DFT results

compound  symmetry  case  theory  calculated bandgap energy [eV]  measured
Li7 O6 Ta1  R3, No. 146  -2.4% uniaxial strain along [0001]  r²SCAN  4.99  -
CdSe (cadmium(II) selenide)  R3m, No. 160  on the lattice of CdS  GW (G0W0@r2SCAN)  1.75  unstrained CdSe (P63mc): band gap 1.8 eV (295 K)
Ba2Y2Ag2S4TeSe  Amm2  -  r²SCAN  1.44  -
Lu2 Se4 Sr1  Fd-3m, No. 227  -  HSE06  3.31  -
Bi1 Mg2 O6 Y1  R3, No. 146  -  PBEsol+SOC  1.86  -
Cu1 H6 Ir1 K2  P-3m1, No. 164  -0.5% biaxial strain in the (0001) plane  mBJ  2.65  -
Ca1 Li1  Pm-3m, No. 221  -  HSE12s+SOC  0.00  -
Ag4 Al3 Ga1 Sc4  Imm2, No. 44  -  HSE06  0.00  -
Na1 Sc1 Se2  I-42d, No. 122  -  DD-r2SCANH  4.37  -
Co3 Ge1 Ru1 Si3  R3, No. 146  -  r2SCAN+rVV10  0.00  -
ordered AlP0.75As0.25  Amm2, No. 38  -4.5% biaxial strain in the (010) plane  SCAN0  2.14  -
Ag2 Hg1 O4  I41/a, No. 88  -  r²SCAN  0.91  -
In1 Sb3 Se1 Te5  R3m, No. 160  -  r2SCAN+D3(BJ)-ATM  0.18  -
Li2PbSe3  Imm2  -  HSE06  1.32  -
In2Te3 (indium sesquitelluride)  P21/m, No. 11  on the lattice of Sc2Te3  rev-vdW-DF2  0.00  unstrained In2Te3 (F-43m): band gap 1.0 eV (298 K)
Ba2 La1 O6 Ta1  I4/m, No. 87  -  BLYP  3.64  -